DFT results

formula, system, theory, remark, axial ⁹¹Zr hyperfine coupling b (A∥ = a + 2b) [MHz]
monoclinic ZrO2, "(Hf_Zr + F_O) complex, charge 0, spin 1/2, on the O site with 3 Zr at a mean 2.09 Å, about C1 symmetry, nucleus: Zr with 7 O at 2.04 to 2.28 Å, 3.37 Å from the atom with the most spin", PBEsol on HSE06 geometries, "hardly checked against measurements for such a metal; the orbital term is left out, and may be large; the isotropic part lacks core polarization", -1.81